Calculated properties

diamond cubic silicon in #227, platinum–arsenic complex (Pt_Si–As_Si), charge 0, spin 1/2, about Cs symmetry, nucleus: Si with 4 Si at 2.35 to 2.36 Å, 3.85 Å from the atom with the most spin, mean of 2 alike
functional: r²SCAN on HSE06 geometries
atomic spin population (Voronoi partitioning): 0.040 electrons